baddeleyite-type hafnium(IV) oxide, Lu(Hf)-Sn(Hf), charge 0, spin 1/2, about C1 symmetry, nucleus: Hf with 7 O at 2.03 to 2.21 Å, 2.21 Å from the atom with the most spin by HSE (remark: the isotropic part lacks core polarization) → principal component of A(¹⁷⁷Hf) with the smallest absolute value -9.10 MHz, hafnium-177 hyperfine interaction tensor eigenvalue with the middle absolute value -9.68 MHz, hafnium-177 hyperfine interaction tensor eigenvalue farthest from zero -10.8 MHz